a Σ5(210) grain boundary in Rh with O in hole 1 / r²SCAN / average segregation energy per defect -1.47 eV / grain boundary energy (GBE) 0.0203 J m-2 / excess volume per unit area 0.955 angstrom / area-specific resistance (ASR) 0.7677 fΩ m²
O hopping along Ge(for Si³⁺)-CH2(for O)-Si⁴⁺ in amorphous SiO2 with an oxygen vacancy (across 42: Si-O-Si 155°) at +4.0% strain / PET-MAD (a learned potential) / reaction energy of the hop -0.693 eV / migration barrier 1.30 eV
oxygen on a monolayer of Al on Ag(111) at +3% strain / r2SCAN (VASP) / adsorption energy E_ads of O at 1/4 monolayer -4.38 eV / energy of adsorption of additional oxygen from 1/4 up to 1/2 monolayer coverage -5.14 eV / Δφ(θ = 1/4 ML) -0.20 eV / O–surface stretching frequency at 1/4 ML 403 cm⁻¹
insertion of SiF2 into the Cl3Si–I bond / OrbMol (a learned potential, on PBE0 structures) / binding energy (BE) of the intermediate complex 10.26 kJ mol⁻¹ / insertion activation energy ΔE‡ 57.16 kJ mol⁻¹ / ΔE_rxn -115.72 kJ mol⁻¹
Sn-for-Si substitution at plane 3, site 1 (4-fold coordinated by Si) in a-Ti0.50Si0.50-on-Si contact sample 3 / r²SCAN / excess volume introduced by the dopant 9.51 Å³ / residual energy (dopant removed) 0.0015 eV / absolute residual ΔV after dopant removal 0.055 Å³
Σ3(111) grain boundary in Cu with O in hole 1 and O for its roomy atom and its tight atom taken out, in a 7-fold cell / PET-MAD (a learned potential) / average segregation energy per defect -0.344 eV / grain boundary energy (GBE) 0.0856 J m-2 / excess volume per unit area 0.639 angstrom
Σ9(114) grain boundary in Ir with its roomy atom taken out and its tight atom taken out, in a 2-fold cell / r²SCAN / average segregation energy per defect -0.0823 eV / grain boundary energy (GBE) 2.44 J m-2 / excess volume per unit area 0.592 angstrom / area-specific resistance (ASR) 0.6781 fΩ m²
atomic oxygen on a +1% strained Cu(111) surface / PET-MAD (a learned potential) / adsorption energy E_ads of O at 1/4 monolayer -2.75 eV / energy of adsorption of additional oxygen from 1/4 up to 1/2 monolayer coverage -1.41 eV / adsorption energy of oxygen on increasing the coverage from 1/2 to 1 ML 0.319 eV / O–surface stretching frequency at 1/4 ML 464 cm⁻¹
atomic oxygen on the Zr(0001) surface following a 1 L O2 exposure at 300 K / kinetic Monte Carlo on BEEF-vdW (Quantum ESPRESSO) / surface coverage of O atoms 0.34 ML
Te jump along Si²⁺-O-Si³⁺ at SiO2/Si(110) (interface model C, across site 28, ∠Si-O-Si = 144°, ε = +3.0%) / PET-MAD (a learned potential) / reaction energy of the hop 0.852 eV / migration barrier 1.21 eV
a Σ5(310) grain boundary in W with N in hole 3 / PET-MAD (a learned potential) / average segregation energy per defect -2.57 eV / excess volume per unit area 0.564 angstrom
a Σ3(111) grain boundary in Cu with its roomy atom taken out and C for its tight atom, in a 3-fold cell / PET-MAD (a learned potential) / average segregation energy per defect 0.0505 eV / grain boundary energy (GBE) 1.26 J m-2 / excess volume per unit area 1.02 angstrom
P hopping along Si³⁺-O-Ge(for Si⁴⁺) at a Si(001)/SiO2 interface, model A (across 28: Si-O-Si 167°) / HSE / E_form vs. the atom in crystalline Si 4.53 eV / migration barrier 0.325 eV
S for Si in plane 1 (site 7, with 4 Ti and 3 Si as neighbours) at a contact of amorphous Ti0.50Si0.50 on Si, wide sample 1 / a tunnelling model on HSE06 + spin-orbit coupling / common logarithm of the specific contact resistance ρ_c in Ω·cm² -9.25
rhodium Σ11(113) boundary hosting silicon in interstitial void no. 1 / r2SCAN (our DFT code, on a learned potential's structure, grain ang: 15, mesh ang: 32, relaxed ang: 10) / average segregation energy per defect -0.341 eV / grain boundary energy (GBE) 0.0606 J m-2
Si hopping along Si²⁺-O-Si⁴⁺ at a Si(001)/SiO2 interface, model B (across 20: Si-O-Si 149°) at +1.4% strain / PET-MAD (a learned potential) / reaction energy of the hop 0.925 eV / migration barrier 1.08 eV
(10-15) grain boundary in Ru with a vacancy at the expanded site / PET-MAD (a learned potential) / average segregation energy per defect -0.306 eV / grain boundary energy (GBE) 2.58 J m-2 / excess volume per unit area 0.570 angstrom
oxygen on Pt(111) / RPA (VASP) / adsorption energy E_ads of O at 1/4 monolayer -1.15 eV / energy of adsorption of additional oxygen from 1/4 up to 1/2 monolayer coverage -0.564 eV / adsorption energy of oxygen on increasing the coverage from 1/2 to 1 ML 0.443 eV
second variant of the Σ13(320) molybdenum grain boundary with one carbon atom occupying interstitial position 1 and another occupying interstitial position 2 / PET-MAD (a learned potential) / average segregation energy per defect -2.16 eV / grain boundary energy (GBE) 0.0273 J m-2 / excess volume per unit area 0.332 angstrom
C-for-Si substitution at plane 5, site 1 (4-fold coordinated by Si) in a-Ti0.50Si0.50-on-Si contact sample 17 / PET-MAD (a learned potential, unrelaxed) / energy of segregation from the bulk -0.154 eV
O diffusion via the O-Si⁴⁺-O path in +3.0% strained a-SiO2 (model G, around site 58, ∠Si-O-Si = 130° and 125°) / PET-MAD (a learned potential) / reaction energy of the hop -0.162 eV / migration barrier 1.57 eV
atomic oxygen on a +4% strained Ni(111) surface / BEEF-vdW (VASP) / adsorption energy E_ads of O at 1/4 monolayer -2.32 eV / energy of adsorption of additional oxygen from 1/4 up to 1/2 monolayer coverage -1.51 eV / adsorption energy of oxygen on increasing the coverage from 1/2 to 1 ML -0.243 eV
Σ3(112) tungsten grain boundary with phosphorus segregated to interstitial site 1 / PET-MAD (a learned potential, grain ang: 16, relaxed ang: 12) / average segregation energy per defect -1.14 eV / excess volume per unit area 0.991 angstrom
boron incorporated in the film on the silicon site surrounded by 7 titanium and 2 silicon atoms (site 11) in sample 8 of silicon contacted with amorphous Ti0.50Si0.50 / r2SCAN (VASP, relaxed) / energy of segregation from the bulk -0.618 eV / electron SBH shift -0.0226 eV / excess volume introduced by the dopant -6.48 Å³